DFT results

crystal & system & functional & remark & lower limit of log10 of the uptake rate on W(110) over that on Si3N4 (150 °C) & lower limit of log10 of the uptake rate on W(110) over that on Si3N4 (250 °C) & lower limit of log10 of the uptake rate on W(110) over that on Si3N4 (350 °C) & upper limit of log10 of the uptake rate on W(110) over that on Si3N4 (150 °C) & upper limit of log10 of the uptake rate on W(110) over that on Si3N4 (250 °C) & upper limit of log10 of the uptake rate on W(110) over that on Si3N4 (350 °C) \\
\hline
bare W(110) versus amorphous Si3N4 with 4.3 NH2 and 4.3 NH per nm² & initial uptake of tetraisopropoxohafnium after the inhibitor acetylacetone (enol) (100 Pa; a layer with a one-molecule gap in each cell wherever it stays), precursor at 10 Pa & transition-state theory on rev-vdW-DF2//r²SCAN+rVV10 (no better than guessing on published processes) & this method missed its lab check on sticking probabilities; first steps on ideal surfaces, not a film's selectivity; one patch of a glass that a learned potential made; the limits are for a further step that takes 1 s or no time; the slab has a lower form; this approach missed its lab check on selectivity; uptake on W(110) is rough & -9.9 & -10.9 & -11.2 & -0.3 & -0.5 & -0.3 \\